Computed values

compound; case; theory; remark; surface-normal component of the infrared intensity per cell [km/mol]
(2×1) reconstruction of clean Si(001); band of the Si-H stretch of SiH bonded to C and two Si (one mode per cell) at the reacting site after the step SiH2Cl2(g) → SiHCl2* + H* (at the two atoms of one dimer (bare Si and bare C)), simulation cell of 2.4 nm²; GGA-PBEsol; "not checked against measurements; the product may have lower forms"; 8.5
α-cristobalite SiO2(101) with 4.9 single silanols per nm²; band of the torsion of OH bonded to Si (one mode per cell) at the reacting site before the step O-MoCl4* + H2O → O-MoCl3(OH)* + HCl (earlier: MoCl5 binds at O-H and loses Cl as HCl), 1.6 nm² cell; GGA-PBEsol; not checked against measurements; 0.2